Calculated properties

* Ba1 Ca1 Mo1 O8 W1 (space group I$\bar{4}$): PBEsol a-axis length 5.438 Å, c-axis lattice parameter 11.90 Å, calculated density 5.523 g/cm³, mean nearest-neighbor separation 1.910 Å
* beta-In2Se3 (space group R-3m): PBE+D3(BJ) (remark: doubtful) electronic density of states near the Fermi level (within about 0.2 eV) 0.104 states/eV per atom
* Ba1 Se6 Sr1 Ti2 (space group P4/mmm), P = 4 GPa: r2SCAN calculated electronic band gap 0.00 eV
* Ga2 S3 (space group R$\bar{3}$c), cell parameters taken from In$_2$S$_3$: PBEsol+D3(BJ) (remark: doubtful) electronic density of states near the Fermi level (within about 0.2 eV) 0.036 states/eV per atom
* La3 Nb1 S14 Ta1 Y3 (space group P1): PBE (remark: doubtful) m$_h$* (harmonic average over directions) 1.669 mₑ
* Ga8 S3 Se3 Te2 (space group P3m1): PBEsol+D3(BJ) ΔH$_f$ -0.50 eV per atom
* Mo1 S1 Se1, 2D sheet, ε$_{biax}$ = +1% in plane: r2SCAN minimum optical phonon frequency ω$_{min}$ at the Γ point (imaginary modes negative) 128.8 cm^-1
* C6 Si5 Sn1 (space group P3m1): LDA a-axis length 3.143 Å, c-axis lattice parameter 15.52 Å, calculated density 4.142 g/cm³, mean nearest-neighbor separation 1.890 Å
* Na1 Sb1 (space group P4/mmm), biaxially strained by -1% in the (001) plane: PBEsol electronic density of states near the Fermi level (within about 0.2 eV) 0.289 states/eV per atom, average Fermi velocity 12.02 10⁵ m/s, E(ε) − E(0) 2.133 meV atom⁻¹, mean in-plane stress σ$_∥$ (positive = tensile) -1.088 GPa
* W4Mo3N7 (space group P3m1): r2SCAN average volume per atom 10.2 Å³/atom
* O4 Ti1 W1 (space group I$\bar{4}$m2), P = 5 GPa: PBEsol (remark: doubtful: the cell may not be fully relaxed) volume change -2.723 %
* Hf1 Zr1 (space group R$\bar{3}$m): PET-OMat-S (machine-learned potential) average volume per atom 22.8 Å³/atom